DFT results

formula  space group  case  functional  remark  result
B2 Ga1 P3  P3m1  -1.6% isotropic strain within the (0001) plane  DFT-PBEsol  -  lowest zone-center optical phonon frequency (negative if imaginary) 102.5 cm⁻¹
Au1 Cd1  Pnma  with the lattice vectors of AuGa  MACE-MPA-0 (machine-learned potential)  -  lowest zone-center optical phonon frequency (negative if imaginary) 49.40 cm⁻¹
Al1 Ga2 Pd4 Sc1  P4/mmm  -  MACE-MPA-0 (machine-learned potential)  doubtful: it relaxed to a cell whose proportions differ from the given one's by over 8%  lowest zone-center optical phonon frequency (negative if imaginary) 74.73 cm⁻¹
MgCd2O3  P-3m1  +0.75% biaxial strain in the (0001) plane  DFT (r2SCAN)  -  lowest zone-center optical phonon frequency (negative if imaginary) 97.59 cm⁻¹; average lattice thermal conductivity at room temperature 5.835 W m⁻¹ K⁻¹; lattice thermal conductivity κ$_⊥$ (normal to c) at room temperature 5.867 W m⁻¹ K⁻¹; c-axis lattice thermal conductivity at room temperature 5.771 W m⁻¹ K⁻¹; mean κ$_{lat}$ of the monoisotopic crystal at room temperature 5.925 W m⁻¹ K⁻¹